With r2SCAN, we obtain for Ni2SrGe in P6_3/mmc, No. 194 a total magnetic moment per atom of 0.00 μB per atom.